Calculated properties

Compound & Space group & Case & Functional & Remark & Result & measured \\
\hline
MgSnSe2 & C2/m & - & GGA-PBEsol & - & volume 23.6 Å³/atom & - \\
Cr$_{2}$CoSe$_{4}$ & No. 12 & (001) biaxial strain, ε = -1.5% & GGA-PBEsol & - & density of states within about 0.2 eV of the Fermi level 0.736 states/eV per atom; spin polarisation near the Fermi level 0.19 %; largest spin moment on one atom 2.650 μB; mean in-plane stress, positive in tension -1.047 GPa & - \\
C$_{18}$H$_{12}$Br$_{4}$ & No. 2 & - & M06-HF & - & calculated band gap 6.74 eV & - \\
FeNiP & P-62m & - & GGA-PBEsol & - & density 7.634 g/cm³; mean distance to the nearest neighbour 2.208 Å; lattice constant a 5.707 Å; lattice constant c 3.367 Å; mean distance from the P site to its 9 nearest neighbours 2.305 Å & - \\
La$_{4}$SbS$_{7}$ & No. 115 & - & HISS & - & volume 23.5 Å³/atom & - \\
Al$_{5}$Cu$_{2}$Ni$_{2}$Pt & No. 99 & - & HSE & - & elastic constant C33 180.0 GPa; elastic constant C44 102.7 GPa; Poisson's ratio (Hill average) 0.318; longitudinal speed of sound in a polycrystal 5.605 km/s; transverse speed of sound in a polycrystal 2.897 km/s; elastic Debye temperature 411.9 K & - \\
W3ReS7Te & P3m1 & - & rev-vdW-DF2 & - & volume 18.8 Å³/atom & - \\
As$_{2}$STe$_{2}$ & No. 166 & - & HSE & - & calculated band gap 0.98 eV & - \\
GaNiHf & No. 189 & (0001) biaxial strain, ε = -1.5% & PET-OMat-S (machine-learned potential) & - & volume 15.4 Å³/atom & - \\
InAl3SbAs3 & P3m1 & - & HSE & - & calculated band gap 1.17 eV & - \\
U2RuGa8 & P4/mmm & - & GGA-PBEsol & not the ground state; doubtful & net moment 0.31 μB/atom & - \\
Pd$_{2}$Pt$_{5}$Cd & No. 139 & - & r²SCAN & - & volume 15.5 Å³/atom & - \\
MnNbTa & No. 74 & ferromagnetic configuration & r²SCAN & - & net moment 0.37 μB/atom & - \\
Zn$_{2}$AgMgSe$_{4}$ & No. 40 & - & r²SCAN & - & energy of formation -0.73 eV/atom & - \\
Ir$_{3}$ZrGe$_{4}$ & No. 6 & - & optPBE-vdW & - & density of states within about 0.2 eV of the Fermi level 0.450 states/eV per atom & - \\
C$_{20}$H$_{14}$N$_{4}$ & No. 2 & - & rVV10 & doubtful: the cell isn't fully relaxed & hole mass (harmonic mean over directions) 2.198 m_e & - \\
Sr3Ga3Ge2TaO14 & P321 & +1% biaxial strain in the (0001) plane & HSE & - & mean electron mass 0.43 m_e & - \\
LaPd & Cmcm & - & HISS & - & volume 26.1 Å³/atom & - \\
Li7Cu & Fmmm & - & GGA-PBEsol & - & volume 17.0 Å³/atom & - \\
Ga$_{7}$InSe$_{7}$S & No. 156 & - & PET-OMAD-S+D3(BJ) (machine-learned potential) & - & volume 23.1 Å³/atom & - \\
Zr5Ru4In & P4/mmm & - & GGA-PBEsol & - & shear modulus (Hill average) 67.92 GPa; Young's modulus (Hill average) 178.6 GPa; elastic constant C11 303.8 GPa; elastic constant C12 81.79 GPa; elastic constant C13 127.0 GPa; elastic constant C33 188.0 GPa & - \\
Fe$_{4}$ReTi & No. 216 & - & rSCAN & - & net moment 1.72 μB/atom & - \\
MoWGeSi$_{3}$ & No. 99 & - & PET-MAD-S 1.6 (machine-learned potential) & - & volume 13.7 Å³/atom & - \\
chalcopyrite silver aluminum diselenide & No. 122 & uniaxial strain ε = -0.8% along [110] & WC & - & calculated smallest direct gap 1.046 eV & unstrained AgAlSe2 (chalcopyrite, I-42d): band gap 2.55 eV \\
SnHfO$_{4}$ & No. 119 & - & SevenNet-0 (machine-learned potential) & - & volume 14.3 Å³/atom & - \\
ZrCsI$_{3}$ & No. 194 & - & GGA-PBEsol & - & energy of formation -1.28 eV/atom & - \\
Zr$_{4}$HfSe$_{5}$Te$_{5}$ & No. 156 & uniaxial strain ε = +3% along [1$\bar{1}$00] & HSE & - & density of states within about 0.4 eV of the Fermi level 0.150 states/eV per atom & - \\
Pb2BiNbO6 & C2/m & - & MACE-MPA-0 (machine-learned potential) & - & lowest optical phonon at the zone centre (negative if imaginary) -45.14 cm⁻¹ & - \\
SnNiCu$_{2}$ & No. 123 & uniaxial strain ε = -4.5% along [110] & HSE & - & calculated band gap 0.00 eV & - \\
Zn2InSb2 & P-3m1 & - & MACE-MPA-0 (machine-learned potential) & - & bulk modulus 40 GPa & - \\
GaInNa$_{2}$Te$_{4}$ & No. 38 & - & HSE & - & energy of formation -0.67 eV/atom & - \\
VNO5 & P4/nmm & - & DD-RSH-CAM & - & calculated smallest direct gap 4.589 eV; median energy of the optical transitions 8.810 eV & - \\